Computed values

Crystal, Case, Theory, Remark, a-axis soft-mode frequency [cm^-1], Soft-mode frequency along the b axis [cm^-1], c-axis soft-mode frequency [cm^-1], Soft-mode dielectric strength normalised to the sum over all polar phonons (E ∥ a), Fraction of the b-axis ionic permittivity due to the soft mode, Fractional soft-mode contribution to ε_ion along c
RP-phase Sr5Ti4O13, "(001) film at -3% biaxial strain, space group Ccce, the ideal Ruddlesden-Popper cell's axes a ≤ b", GGA-PBEsol, the same calculation in r2SCAN+rVV10 missed its lab check; r2SCAN+rVV10 missed a lab check of how strain shifts anatase's soft mode, 139, 139, 101, 0.11, 0.11, 0.41
perovskite SrTiO3 with 4 Ca for Sr in 8 formula units, "one quasi-random cell, (001) film clamped to the lattice of SrVO3, space group Pm, pseudocubic axes a ≤ b", r2SCAN+rVV10, "this method missed its lab check; the perovskite cell's tilts and polarity may come from its cation order; for one orientation of the dopants; the cell is polar, so this may be a frozen ferroelectric's response; r2SCAN+rVV10 missed a lab check of how strain shifts anatase's soft mode; omits the quantum motion that keeps real SrTiO3 non-polar", 100, 42, 113, 0.21, 0.20, 0.22
Ba-deficient perovskite BaTiO3 with 1 Ba-site vacancy and 1 Ba-site Ti per 8 f.u., "lowest arrangement found, stress-free, space group Pm, pseudocubic axes a ≤ b ≤ c", GGA-PBEsol, "the same calculation in r2SCAN+rVV10 missed its lab check; the cell is polar, so this may be a frozen ferroelectric's response", 47, 188, 159, 0.30, 0.22, 0.19
rutile TiO2 supercell (8 formula units) with 2 Sc and 2 Sb substituting for Ti atoms, "lowest arrangement found, stress-free, space group C2/m, the ideal rutile cell's axes a ≤ b", LDA, the same calculation in r2SCAN+rVV10 missed its lab check; undoped rutile TiO2 comes out much too soft, 198, 198, 333, 0.13, 0.13, 0.70
Sr-deficient perovskite SrTiO3 with 1 Sr-site vacancy and 2 Sr-site Nd per 4 f.u., "lowest arrangement found, stress-free, space group Cm, pseudocubic axes a ≤ b ≤ c", r2SCAN+rVV10, "this method missed its lab check; the cell is polar, so this may be a frozen ferroelectric's response; omits the quantum motion that keeps real SrTiO3 non-polar", 55, 138, 71, 0.63, 0.24, 0.27
SrTiO3 perovskite with 2 Y on Ti sites and 1 oxygen vacancy per 8 f.u., "lowest arrangement found, stress-free, space group P1, pseudocubic axes a ≤ b ≤ c", r2SCAN+rVV10, "this method missed its lab check; the cell is polar, so this may be a frozen ferroelectric's response; omits the quantum motion that keeps real SrTiO3 non-polar", 162, 173, 72, 0.11, 0.10, 0.09
8-formula-unit anatase TiO2 supercell with 1 Zr substituted for Ti, "(001) film at 0% biaxial strain, space group P-42m, the ideal anatase cell's axes a ≤ b", LDA, the same calculation in r2SCAN+rVV10 missed its lab check; r2SCAN+rVV10 missed a lab check of how strain shifts anatase's soft mode, 108, 108, 309, 0.19, 0.19, 0.42
Sn-doped rutile TiO2 (1 Sn replacing Ti in 8 formula units), "(101) film clamped to the lattice of RuO2, space group P1, the ideal rutile cell's axes", GGA-PBEsol, "the same calculation in r2SCAN+rVV10 missed its lab check; functionals disagree on whether it's polar; for one orientation of the dopants; the cell is polar, so this may be a frozen ferroelectric's response; r2SCAN+rVV10 missed a lab check of how strain shifts anatase's soft mode; undoped rutile TiO2 comes out much too soft", 26, 26, 77, 0.42, 0.32, 0.47
anatase TiO2 with 2 Ga for Ti and 1 O vacancy in 8 formula units, "lowest arrangement found, stress-free, space group C2/m, the ideal anatase cell's axes a ≤ b", r2SCAN+rVV10, this method missed its lab check; the anatase cell is probably only metastable, 301, 212, 316, 0.12, 0.10, 0.17
perovskite SrTiO3 with 1 Ge for Ti in 8 formula units, "stress-free, space group R-3, pseudocubic axes a ≤ b ≤ c", r2SCAN+rVV10, this method missed its lab check; functionals disagree on whether it's polar; its symmetry isn't settled; omits the quantum motion that keeps real SrTiO3 non-polar, 62, 62, 62, 0.35, 0.35, 0.35
perovskite SrHfO3 with 1 Ga for Hf and 1 Nb for Hf in 8 formula units, "lowest arrangement found, stress-free, space group P-1, pseudocubic axes a ≤ b ≤ c", r2SCAN+rVV10, this method missed its lab check, 251, 187, 194, 0.10, 0.13, 0.14
8-formula-unit anatase TiO2 cell containing 1 substitutional Ga_Ti and 1 interstitial H_i, "lowest arrangement found, stress-free, space group P1, the ideal anatase cell's axes a ≤ b", GGA-PBEsol, the same calculation in r2SCAN+rVV10 missed its lab check, 141, 140, 305, 0.13, 0.12, 0.35
perovskite cell of 4 SrTiO3 units with co-substitution of 1 Sr by La and 1 Ti by Al, "lowest arrangement found, (110) film at -2% biaxial strain, space group Pm, pseudocubic axes a ≤ b", r2SCAN+rVV10, "this method missed its lab check; for one orientation of the dopants; the cell is polar, so this may be a frozen ferroelectric's response; its symmetry isn't settled; r2SCAN+rVV10 missed a lab check of how strain shifts anatase's soft mode; omits the quantum motion that keeps real SrTiO3 non-polar", 146, 146, 179, 0.25, 0.25, 0.30
rutile TiO2, "(100) film strained 50% of the way to the lattice of SnO2, space group Pnn2, the ideal rutile cell's axes", r2SCAN+rVV10, "this method missed its lab check; the cell is polar, so this may be a frozen ferroelectric's response; r2SCAN+rVV10 missed a lab check of how strain shifts anatase's soft mode; undoped rutile TiO2 comes out much too soft", 163, 145, 207, 0.95, 0.96, 0.97
perovskite-phase BaZrO3, "(001) film at -3% biaxial strain, space group I4/mcm, pseudocubic axes a ≤ b", GGA-PBEsol, the same calculation in r2SCAN+rVV10 missed its lab check; r2SCAN+rVV10 missed a lab check of how strain shifts anatase's soft mode, 138, 138, 129, 0.27, 0.27, 0.98
8-formula-unit anatase TiO2 supercell with 2 Te substituted for Ti, "one quasi-random cell, stress-free, space group P-1, the ideal anatase cell's axes a ≤ b", r2SCAN+rVV10, this method missed its lab check, 284, 112, 89, 0.30, 0.17, 0.11
rutile TiO2 supercell (8 formula units) with 1 Al and 1 Ta substituting for Ti atoms, "lowest arrangement found, (110) film at +2% biaxial strain, space group P1, the ideal rutile cell's axes a ≤ b", GGA-PBEsol, "the same calculation in r2SCAN+rVV10 missed its lab check; for one orientation of the dopants; the cell is polar, so this may be a frozen ferroelectric's response; r2SCAN+rVV10 missed a lab check of how strain shifts anatase's soft mode; undoped rutile TiO2 comes out much too soft", 42, 42, 71, 0.10, 0.48, 0.55
Ge-doped rutile TiO2 (1 Ge replacing Ti in 8 formula units), "(101) film clamped to the lattice of SnO2, space group P1, the ideal rutile cell's axes", GGA-PBEsol, "the same calculation in r2SCAN+rVV10 missed its lab check; the cell is polar, so this may be a frozen ferroelectric's response; r2SCAN+rVV10 missed a lab check of how strain shifts anatase's soft mode; undoped rutile TiO2 comes out much too soft", 79, 79, 125, 0.27, 0.12, 0.10
"coherent, periodic (001) multilayer of perovskite-phase SrTiO3 and LaAlO3", "3 and 1 cation planes in turn, stress-free, space group P4bm, pseudocubic axes a ≤ b", LDA, the same calculation in r2SCAN+rVV10 missed its lab check; omits the quantum motion that keeps real SrTiO3 non-polar, 128, 128, 142, 0.19, 0.19, 0.23
rutile TiO2 with 1 Al for Ti and 1 interstitial Li in 16 formula units, "lowest arrangement found, stress-free, space group Cm, the ideal rutile cell's axes a ≤ b", r2SCAN+rVV10, this method missed its lab check; the rutile cell can't hold a distortion that may lower it; undoped rutile TiO2 comes out much too soft, 107, 89, 96, 0.10, 0.17, 0.23
rutile TiO2, "(110) film strained 50% of the way to the lattice of RhO2, space group Cmm2, the ideal rutile cell's axes a ≤ b", LDA, "the same calculation in r2SCAN+rVV10 missed its lab check; functionals disagree on how polar it is; the cell is polar, so this may be a frozen ferroelectric's response; its symmetry isn't settled; r2SCAN+rVV10 missed a lab check of how strain shifts anatase's soft mode; undoped rutile TiO2 comes out much too soft", 88, 88, 21, 0.69, 0.69, 0.96
perovskite KNbO3, "(001) film at 0% biaxial strain, space group R3m, pseudocubic axes a ≤ b", GGA-PBEsol, "the same calculation in r2SCAN+rVV10 missed its lab check; the cell is polar, so this may be a frozen ferroelectric's response; r2SCAN+rVV10 missed a lab check of how strain shifts anatase's soft mode", 201, 201, 203, 0.54, 0.54, 0.71
8-formula-unit anatase TiO2 cell containing 1 B_Ti and 1 F_O, "lowest arrangement found, stress-free, space group P1, the ideal anatase cell's axes a ≤ b", LDA, "the same calculation in r2SCAN+rVV10 missed its lab check; the cell is polar, so this may be a frozen ferroelectric's response", 90, 233, 284, 0.10, 0.10, 0.10
(100)-oriented TiO2/GeO2 superlattice in the rutile structure, "1 and 3 cation planes in turn, stress-free, space group P2/m, the ideal rutile cell's axes", GGA-PBEsol, the same calculation in r2SCAN+rVV10 missed its lab check; undoped rutile TiO2 comes out much too soft, 270, 245, 91, 0.54, 0.33, 0.76